{"compound": "amorphous Ga-Zn oxide (Ga:Zn = 1:5)", "system": "H atom (neighbours Zn at 1.67 Å (which has 2 O), Zn at 1.88 Å (3 O), Zn at 2.04 Å (4 O); nearest O at 2.52 and 2.64 Å) at an O vacancy holding two H (charge 0; as two H on metals; the missing O was bonded to 1 Ga and 3 Zn; nearest metals Zn at 1.6 Å, Ga at 2.0 Å, Zn at 2.2 Å, Zn at 2.3 Å and Ga at 3.3 Å)", "method": "HSE06 on r²SCAN geometries", "remark": "such values missed their lab check, which had only other elements; a learned potential made the glass", "²H quadrupolar coupling constant (C_Q) [MHz]": 0.042, "η_Q": 0.70}
{"compound": "the reaction MoCl5* → MoCl4* + Cl* on Si-terminated tetragonal MoSi2(112) precovered with 6.5 Cl per nm²", "system": "1.24 nm² cell", "method": "harmonic transition-state theory on optB88-vdW//rev-vdW-DF2", "remark": "the same calculation in rev-vdW-DF2 missed its lab check on clean surfaces' barriers; the barrier may be far too high, as the path may not begin at the reactant's lowest pose; the saddle has no imaginary mode on a rigid slab; the surface itself rearranges; the layer rearranges into a higher form than its reference, and a lower one may exist; may include a further rebuilding of the surface; the saddle is mainly another motion than the bond's breaking; may be too fast, as any rise to the separated fragments isn't counted; further bonds break past the saddle", "log₁₀ of the reaction probability per gas-surface collision at 300 °C, without blocking by the layer": -12.1}
{"compound": "amorphous In2O3", "system": "O atom (neighbours In at 2.17 Å (which has 5 O), In at 2.18 Å (6 O), In at 2.25 Å (6 O), In at 2.31 Å (7 O)), defect-free, quenched sample 6, 1 eV broadening, energy scale calibrated to ZnO's measured peak", "method": "r²SCAN with a full core hole", "remark": "not checked against measurements; a learned potential made the glass", "O K-edge σ_abs at peak 1 of 4 [Mb]": 1.24, "O K-edge XAS intensity at the top of peak 2 of 4 (as a cross section) [Mb]": 0.60, "peak absorption cross section σ_peak at the oxygen K edge (3rd peak out of 4) [Mb]": 0.81, "cross section at the 4th of 4 maxima in the O K-edge XANES [Mb]": 0.41}
{"compound": "cubic yttrium(III) oxide", "system": "substitutional N impurity at the O site adjacent to a substitutional N impurity at the O site (NO–NO), charge +3, spin 1/2, about C1 symmetry, nucleus: O with 4 Y at 2.15 to 2.39 Å, 4.01 Å from the atom with the most spin", "method": "DD-PBE0 on HSE06 geometries", "isotropic ¹⁷O hyperfine constant A_iso [MHz]": -0.85, "¹⁷O anisotropic HFCC A_aniso (A∥ = A_iso + 2A_aniso) [MHz]": -1.47, "eQV_zz/h at the ¹⁷O nucleus [MHz]": -1.37, "net unpaired spin inside the atomic Voronoi polyhedron [electrons]": 0.010}
{"compound": "surface reaction Ir(acac)(CO)2* -> Ir(CO)2* + acac* on the (111) surface of Ir precovered with 3.7 NH per nm²", "system": "1.61 nm² cell, acac: acetylacetonate", "method": "RPBE//rev-vdW-DF2", "remark": "the layer has a lower arrangement that the search missed; the barrier may be far too high, as the path may not begin at the reactant's lowest pose; the layer rearranges into a higher form than its reference, and a lower one may exist; the search may have missed a lower arrangement of the layer; DFT didn't follow the whole path", "activation energy from the adsorbed reactant [eV]": 1.73, "apparent activation barrier, referenced to the gas-phase reactant [eV]": 1.31, "ΔE_a,app (covered − clean), with gas-phase reference states [eV]": 0.81}
{"compound": "an extra Sn atom in amorphous SiBCN with 8% H", "system": "Fermi level at mid-gap", "method": "r2SCAN", "remark": "not checked against measurements; the glass is a bond-switching model; no lower charge was tried; the guest binds to a flaw of the glass in some cells", "lowest-energy charge state [e]": 0.00}
{"compound": "gaseous Nb(NH2)", "system": "name: amidoniobium", "method": "G0W0@ωB97X-D3(BJ)//ωB97X-D3(BJ)", "remark": "not checked against measurements", "negative of the energy of occupied level 7 relative to vacuum, counted from the highest, degenerate levels grouped [eV]": 37.4, "negative of the energy of occupied level 8 relative to vacuum, counted from the highest, degenerate levels grouped [eV]": 38.6}
{"compound": "hydroxylated rutile SnO2(110) with 4.7 terminal OH and 4.7 bridging OH per nm²", "system": "reaction O-ZnMe* + H2O → O-Zn(OH)* + CH4 (co-reactant's ligand exchange; following O-H* + ZnMe2 → O-ZnMe* + CH4; the grafted Zn is bonded to one O and one OH of the surface), periodic surface cell, 1.29 nm²", "method": "HSE06-D3(BJ)//r²SCAN+rVV10", "remark": "not checked against measurements; sensitive to the slab's thickness", "adsorption energy of the reactant before it reacts (negative values mean binding) [eV]": -0.84, "E_rxn at the most stable site found (separated products vs. separated reactants) [eV]": -0.41}
{"compound": "HfZrO4 (hafnium zirconate)", "space_group": "Pc", "system": "substitutional N impurity at the O site adjacent to a substitutional La impurity at the Hf site (NO–LaHf), polar orthorhombic phase, Hf and Zr in alternate (001) planes, charge +1, spin 1/2, on the O site with 2 Hf and 2 Zr at a mean 2.19 Å, about C1 symmetry, nucleus: Hf with 6 O at 1.97 to 2.27 Å and 1 N at 2.15 Å, 2.15 Å from the atom with the most spin", "method": "HSE06", "remark": "this charge is never the stable one", "net unpaired spin inside the atomic Voronoi polyhedron [electrons]": -0.006, "p-orbital spin population in the atom's PAW sphere [electrons]": -0.001, "atomic d spin population ρ_d (PAW sphere) [electrons]": -0.007}
{"compound": "4H-carborundum", "system": "interstitial H adjacent to a substitutional S impurity at the C site (H_{i}–S_{C}), 4H, q = +1, C site (4 × Si at 1.89 Å)", "method": "r2SCAN", "remark": "such values missed their lab check", "initial-state C 1s core-level binding energy shift relative to the pristine crystal, averaged over 2 atoms at 1.9 Å from the defect center (lower value of 2 inequivalent site types at that distance) [eV]": 0.17, "C 1s BE(defective) − BE(pristine), initial state only, single atom, higher-valued of 2 kinds of site at 1.9 Å from the defect centre [eV]": 0.38, "carbon 1s initial-state core-level shift (CLS) in binding energy with respect to the pristine crystal, for the one atom with the lower value among 2 inequivalent types 3.6 Å from the center of the defect [eV]": 0.04, "carbon 1s initial-state chemical shift in binding energy, referenced to the perfect lattice and averaged over the 2 atoms in the higher-valued of 2 distinct sets lying 3.6 Å from the centre of the defect [eV]": 0.23, "mean initial-state C 1s binding energy shift of 3 atoms at 3.7 Å from the defect centre, relative to the pristine crystal [eV]": 0.56, "C 1s binding energy shift relative to defect-free bulk in the initial-state approximation (single atom 4.8 Å from the defect centre) [eV]": 0.57}
{"compound": "a-InGaZnO4 (cooling rate 3 K/ps)", "system": "O atom (neighbours Ga at 1.84 Å (which has 4 O), In at 2.16 Å (4 O), In at 2.19 Å (6 O), In at 2.44 Å (6 O); 2.66 Å from the defect) at an O vacancy (charge +2; the missing O was bonded to 2 In, 1 Ga and 1 Zn; nearest metals Zn at 2.3 Å, Ga at 2.3 Å, In at 2.4 Å, In at 2.4 Å and Zn at 3.7 Å)", "method": "LAK on r²SCAN geometries", "remark": "such values missed their lab check; a learned potential made the glass", "C_Q(¹⁷O) [MHz]": -3.07, "η_Q": 0.14}
{"compound": "Q³ α-cristobalite SiO2(101) surface (4.9 SiOH nm⁻²)", "system": "band of the bend of OH bonded to Si (mixed with the Si-O stretch of OH bonded to Si; motion of the slab's own bonds; the 4th highest in wavenumber of 6 such; one mode per cell) at the reacting site before the step Si-O-H* + HfCl4 → Si-O-HfCl3* + HCl (earlier: SiCl4 binds at O-H and loses Cl as HCl, then H2O replaces the grafted group's Cl with OH, releasing HCl (three times)), supercell cross-section 1.6 nm²", "method": "PBEsol", "remark": "not checked against measurements; rough, from few k-points", "infrared band strength per cell, summed over the two in-plane axes [km/mol]": 42}